Calculated properties

Na2ScBiSe2S2 (space group P2/m), (001) biaxial strain, ε = +0.5% | SevenNet-0+D3(BJ) (machine-learned potential) | energy relative to the unstrained structure: 0.310 meV per atom | average in-plane stress (σxx + σyy)/2 (tensile > 0): 0.425 GPa
Sc2VAsO8 (space group I-4), uniaxial strain ε = +1% along [001] | DFT-PBEsol | energy relative to the unstrained structure: 0.491 meV per atom | σ (uniaxial, tension positive): 1.812 GPa
vacancy-ordered double perovskite Rb2SeBr6 (space group Fm-3m), -1.2% uniaxial strain along [111] | SevenNet-l3i5 (machine-learned potential) | energy relative to the unstrained structure: 0.225 meV per atom | σ (uniaxial, tension positive): -0.169 GPa
BaPbAl4S8 (space group P422), (100) biaxial strain, ε = +1.5% | MACE-MPA-0 (machine-learned potential) | energy relative to the unstrained structure: 2.803 meV per atom | average in-plane stress (σxx + σyy)/2 (tensile > 0): 1.177 GPa
brookite titania, [001], [010] shear strain component = +3.38% | GFN1-xTB (tight binding) | energy relative to the unstrained structure: 2.104 meV per atom | shear component of the stress tensor: 2.080 GPa
Cr3Fe (space group Cmcm), -2.4% biaxial strain in the (001) plane | MEAM (force field) | energy relative to the unstrained structure: 17.37 meV per atom | average in-plane stress (σxx + σyy)/2 (tensile > 0): -10.37 GPa
murdochite-type Mg6MnO8, uniaxial strain ε = +0.5% along [001] | PET-OMat-S (machine-learned potential) | energy relative to the unstrained structure: 0.158 meV per atom | σ (uniaxial, tension positive): 0.991 GPa
Na2MnSiSe4 (space group P-4), (100) biaxial strain, ε = +1% | MACE-MPA-0+D3(BJ) (machine-learned potential) (remark: doubtful: the cells may differ in a second way, such as a distortion that only some of them made, so their differences needn't come from the stated change) | energy relative to the unstrained structure: -6.228 meV per atom | average in-plane stress (σxx + σyy)/2 (tensile > 0): 0.835 GPa
SrCd5Bi4 (space group P-3m1), +1% strain along the [11-20] axis, no transverse cell relaxation | SevenNet-0 (machine-learned potential) | energy relative to the unstrained structure: 0.451 meV per atom | σ (uniaxial, tension positive): 0.468 GPa
SnGeSi4C4 (space group Cm), (010) biaxial strain, ε = -2.4% | PET-OMAD-S (machine-learned potential) | energy relative to the unstrained structure: 17.86 meV per atom | average in-plane stress (σxx + σyy)/2 (tensile > 0): -9.264 GPa
RuCu3Al5 (space group I-4m2), uniaxial strain ε = -2.4% along [100] | PET-OMat-S (machine-learned potential) | energy relative to the unstrained structure: 1.403 meV per atom | σ (uniaxial, tension positive): -1.105 GPa
CeRu2CP (space group Cmcm), +2.25% biaxial strain in the (001) plane | PET-OMat-S (machine-learned potential) | energy relative to the unstrained structure: 14.65 meV per atom | average in-plane stress (σxx + σyy)/2 (tensile > 0): 6.941 GPa